Calculated properties

At the AM05 level, Li2MgHg (P4/mmm, #123) (remark: doubtful: the cell and its end members may not have kept one structure) shows an energy of mixing from LiHg and LiMg in the Pm-3m structure of -36.94 meV/atom.